DFT results

Compound	Space group	Method	Vzz at the H nucleus [×10²¹ V/m²]	EFG asymmetry parameter η at the H site	Magnitude of e²qQ/h at the H site [MHz]	Maximum hydrogen nuclear quadrupole resonance (NQR) frequency [MHz]
PdLaSbH	P3m1	r²SCAN	0.30	0.00	0.021	0.016